{"compound": "low quartz (silicon dioxide)", "system": "C_O-As_Si complex", "method": "PBE0", "remark": "As_Si–C_O can rearrange into a lower defect", "binding energy Eb for As_Si^{×} + C_O^{×} -> (As_Si–C_O)^{×} (> 0 is attractive) [eV]": 3.35, "binding energy Eb for As_Si′ + C_O^{×} -> (As_Si–C_O)′ (> 0 is attractive) [eV]": 2.41}
{"compound": "hafnia (HfO2)", "space_group": "Pca2_1, orthorhombic", "system": "Sc_Hf-La_Hf complex", "method": "HSE", "binding energy Eb for La_Hf′ + Sc_Hf′ -> (La_Hf–Sc_Hf)′′ (> 0 is attractive) [eV]": -0.11}
{"compound": "scandium(III) selenide (Sc2Se3)", "space_group": "Fddd, orthorhombic", "system": "Al_Sc center, Wyckoff position 16g (0.12, 0.12, 0.04), chemical potential limit giving the lowest defect formation energy", "method": "r2SCAN with HSE06 band edges", "formation energy (EF = Eg/2) [eV]": 0.54}
{"compound": "hafnium trisulfide (HfS3)", "space_group": "Cmcm, orthorhombic", "system": "(1 7 0)-oriented surface, outermost layer S, subsurface S, Hf, S, S, S, S, Hf, S and Hf, from the bulk band edges", "method": "r2SCAN+rVV10", "E_vac − E_VBM [eV]": 5.95}
{"compound": "Ca2AtCl3", "space_group": "C2/m, monoclinic", "method": "r2SCAN+rVV10", "nearest-neighbour bond length d(Ca–Cl) [angstrom]": 2.72, "nearest-neighbour bond length d(Ca–At) [angstrom]": 3.19}
{"compound": "SrCaZnP2", "space_group": "Cmc21", "system": "interstitial H", "method": "r2SCAN with HSE06 band edges", "transition level (+/-) above Ev [eV]": 0.74, "transition level (+/-) below Ec [eV]": 0.26}
{"compound": "calcium metagermanate wollastonite", "system": "H_i center", "method": "r2SCAN with HSE06 band edges", "number of unpaired electrons in the +1 charge state": 0.00, "number of unpaired electrons in the 0 charge state": 1, "number of unpaired electrons in the -1 charge state": 0.00}
{"compound": "V-Cr-Mn-Al compound VCrMnAl", "space_group": "F-43m, cubic", "system": "(1 0 0)-oriented surface, outermost layer CrMn, subsurface VAl", "method": "r²SCAN", "WF [eV]": 3.83}